{"formula": "In2V2O7", "sg": "Fd-3m", "case": "element: Li", "xc": "DFT-r2SCAN", "avg. E_bind per interstitial Li atom [eV]": 1.34, "mean lithium intercalation potential [V]": 1.34, "volume expansion upon Li insertion [%]": 39.1, "number of Li atoms inserted per formula unit": 4, "ΔE vs. competing phases (Li-filled host) [meV/atom]": 289}
{"formula": "O14Sn5Ti5", "sg": "P1", "xc": "DFT-PBEsol", "bulk elastic modulus [GPa]": 58}
{"formula": "BiO6SbSr2", "sg": "R-3", "xc": "DFT-r2SCAN", "atomic volume [Å³/atom]": 14.8}
{"formula": "La3Pd20Si6", "sg": "Fm-3m", "xc": "DFT-r2SCAN", "density [g cm⁻³]": 9.54, "signed distance to the hull of all other phases (positive above) [meV/atom]": -28, "crystal binding energy relative to isolated atoms [eV per atom]": 5.01, "density of states at the Fermi level [per eV per atom]": 0.38}